HSE06 gives Ti on Hf's site in monoclinic HfO2 (P21/c) (charge +1, spin 1/2, about C1 symmetry, nucleus: Hf with 7 O at 2.03 to 2.23 Å, 2.23 Å from the atom with the most spin) (remark: hardly checked against measurements for such a metal; the isotropic part lacks core polarization) a principal ¹⁷⁷Hf hyperfine value (smallest in size) of -13.1 MHz, a principal ¹⁷⁷Hf hyperfine value (middle in size) of -13.7 MHz and a principal ¹⁷⁷Hf hyperfine value (largest in size) of -15.4 MHz.